Computed values

According to DFT (r2SCAN), an O atom (bonded to 1 In and 2 Zn; 3.86 Å from the defect) at an O vacancy holding one H (charge +1; as H on metal; the missing O was bonded to 1 Ga and 2 Zn; nearest metals Ga at 1.7 Å, Zn at 1.9 Å, Zn at 2.9 Å, Ga at 3.4 Å and Zn at 3.4 Å) in a-In–Ga–Zn–O with cation ratio In:Ga:Zn = 1:1:4 (remark: not checked against measurements; a learned potential made the glass; without the cell's charged background, about 0.2 eV higher per unit of positive charge; with the core hole its sign may differ) has an O 1s BE shift (initial state only) vs. mean O BE of the defect-free film of -0.52 eV and a defect-induced initial-state shift in the O 1s binding energy of the same atom of 0.11 eV.
According to DFT (r2SCAN), an O atom (bonded to 2 Ga and 1 Zn; 2.97 Å from the defect) at an O vacancy (charge +2; the missing O was bonded to 2 Ga and 2 Zn; nearest metals Zn at 1.8 Å, Zn at 2.5 Å, Ga at 2.5 Å, Ga at 2.6 Å and Zn at 3.5 Å) in a-InGaZnO4 (low density, 5.24 g/cc) (remark: not checked against measurements; a learned potential made the glass; includes a lasting rearrangement of the glass; without the cell's charged background, about 0.2 eV higher per unit of positive charge; with the core hole its sign may differ) has an O 1s BE shift (initial state only) vs. mean O BE of the defect-free film of 0.19 eV and a defect-induced initial-state shift in the O 1s binding energy of the same atom of -0.20 eV.